Calculated properties

Compound & System & Theory & Remark & Core-level Hf 4f7/2 binding-energy shift (relative to Hf bonded to 4 O in gaseous Hf(OMe)4) [eV] \\
\hline
HfO₂ (amorphous, 6.7 surface OH per nm²) & Hf atom (bonded to 4 O, and to 3 O of the surface) of intact adsorbed Hf(OMe)4, surface coverage 0.84 nm⁻² & HSE06 ΔSCF on r²SCAN+rVV10 geometries & not checked against measurements; one small patch, and a learned potential made the glass; less sure for a transition metal in a compound & -0.23 \\